DFT results

crystal & space group & system & method & remark & result & experiment \\
\hline
Ag & Fm-3m & - & DFT (PBE) & - & mean Fermi velocity ⟨v$_{F}$⟩ 13.88 10⁵ m/s & - \\
InN$_{2}$Sc & C2/m, No. 12 & (001) in-plane biaxial strain of +2.25%, no out-of-plane cell relaxation & MACE-MPA-0 (machine-learned potential) & - & total energy per atom referenced to zero strain 15.26 meV per atom; ⟨σ$_{∥}$⟩ (tension positive) 8.374 GPa & - \\
Mo$_{3}$S$_{3}$Se$_{5}$W & P3m1, No. 156 & +3% (0001) biaxial strain & GFN1-xTB (tight binding) & - & volume 20 A^3/atom & - \\
STeZn$_{2}$ & P-4m2, No. 115 & - & rev-vdW-DF2 & - & volume 25 A^3/atom & - \\
O$_{6}$Si$_{2}$Ti & C222, No. 21 & (001) in-plane biaxial strain of +1.5%, no out-of-plane cell relaxation & DFT (PBE) & - & m$_{e}$* 2.89 m₀ & - \\
Al$_{3}$B$_{5}$N$_{8}$ & Pmm2, No. 25 & at 1 GPa & DFT-LDA & doubtful & reciprocal of the direction-averaged inverse hole effective mass 1.235 m₀ & - \\
B$_{4}$FeNiW$_{4}$ & C2/m, No. 12 & +3% (100) biaxial strain & DFT (PBEsol) & - & cell length a 8.303 Å; lattice parameter b 3.260 Å; c-axis length 8.644 Å; theoretical density 14.04 g/cm^3; ⟨d$_{NN}$⟩ 2.108 Å; minimum first-shell distance around Ni 2.116 Å & - \\
Li$_{4}$OS$_{3}$Sn & Cmc2$_{1}$, No. 36 & - & DFT (PBE) & - & m$_{e}$* 0.53 m₀ & - \\
BiSbTe3 & C2/m & - & DFT-LDA & doubtful & density of states within about 0.2 eV of the Fermi energy 0.052 states/eV per atom & - \\
PtRu & P4/mmm, No. 123 & - & WC & - & volume 14 A^3/atom & - \\
Mn2NCl & P3m1 & spins alternating (11-20) planes & DFT (PBE) & - & magnetic moment per atom 0.0 μB/atom & - \\
LaGaO3 & Imma & - & r2SCAN meta-GGA & - & calculated band gap 3.9 eV & LaGaO3 (orthorhombic perovskite, Pnma): band gap = 4.4 eV \\
YSc2In3N6 & P3m1 & - & PET-MAD-S 1.6 (machine-learned potential) & - & C$_{44}$ 92.13 GPa; Poisson's ratio (Voigt–Reuss–Hill average) 0.247; v$_{L}$ (polycrystal) 6.962 km/s; isotropic aggregate V$_{S}$ 4.035 km/s; θ$_{D}$ from the mean sound velocity 575.4 K & - \\
Cs4HFBr2 & Cmmm & -2.4% biaxial strain in the (010) plane & DFT (PBE) & doubtful & reciprocal of the direction-averaged inverse hole effective mass 5.922 m₀ & - \\
As$_{5}$Ga$_{8}$Sb$_{3}$ & Cm, No. 8 & - & DFT (PBE) & - & volume 26 A^3/atom & - \\
Al$_{3}$GaIn$_{2}$N$_{6}$ & Cm, No. 8 & -1.5% (001) biaxial strain & PET-MAD-S 1.6 (machine-learned potential) & - & volume 12 A^3/atom & - \\
B1 sodium bromide & - & - & r2SCAN meta-GGA & - & calculated band gap 5.0 eV & band gap = 7.5 eV (NaCl structure, approximate value) \\
Al$_{4}$Cu$_{3}$Ni & Pmmm, No. 47 & under uniaxial strain of +3.6% in the [100] direction, other dimensions fixed & PW91 & doubtful: the k-mesh, or the interpolation on it, may be too coarse & density of states within about 0.2 eV of the Fermi energy 0.233 states/eV per atom & - \\
LaPd2As2 & I4/mmm & - & DFT (PBE) & - & theoretical density 8.367 g/cm^3; ⟨d$_{NN}$⟩ 2.710 Å; cell length a 4.346 Å; c-axis length 10.54 Å; mean bond length between the La site and its 16 nearest neighbours 3.371 Å & - \\
MnSbSe2I & C2/m & no spin & DFT-LDA & - & calculated band gap 0.0 eV & - \\
Al$_{5}$As$_{6}$Ga & P3m1, No. 156 & - & DFT (PBEsol) & - & volume 23 A^3/atom & - \\
Ag$_{5}$CuSn$_{2}$ & Pm, No. 6 & - & DFT (PBEsol) & - & density of states within about 0.2 eV of the Fermi energy 0.271 states/eV per atom & - \\
CoNiSi4 & C2/m & - & revPBE & - & density of states within about 0.4 eV of the Fermi energy 0.197 states/eV per atom & - \\
GeSi & Pmma, No. 51 & - & GFN1-xTB (tight binding) & - & bulk modulus B 77 GPa & - \\
BaSnZr2O6 & Pmm2 & - & r2SCAN meta-GGA & - & volume 15 A^3/atom & - \\
Cd$_{3}$Se$_{4}$Zn & P3m1, No. 156 & +1.5% shear, axes [11-20] and [1-100] & GLLB-SC & - & m$_{e}$* 0.10 m₀ & - \\
Mn$_{2}$OSe & R-3m, No. 166 & - & DFT (PBEsol) & - & volume 13 A^3/atom & - \\
MoS$_{4}$Se$_{2}$W$_{2}$ & Cm, No. 8 & - & GFN1-xTB (tight binding) & - & calculated minimum direct band gap 1.752 eV & - \\
C$_{2}$Ge$_{2}$Si$_{3}$Sn & Cm, No. 8 & +1% [100] uniaxial strain & DFT (PBE) & - & volume 17 A^3/atom & - \\
Y2CdP2Br2 & R3m & +1.5% biaxial strain in the (0001) plane, other dimensions held & TPSS & - & calculated band gap 0.5 eV & - \\
CaO$_{4}$Zn$_{3}$ & Amm2, No. 38 & - & SevenNet-l3i5 (machine-learned potential) & without LO-TO splitting & highest-frequency Γ mode without LO–TO splitting 557 cm⁻¹ & - \\
vanadium mononitride & Fm-3m, No. 225 & at 10 GPa & revPBE & - & calculated band gap 0.0 eV & VN (NaCl type, Fm-3m) at ambient pressure: band gap = 0 eV (a metal, no gap) \\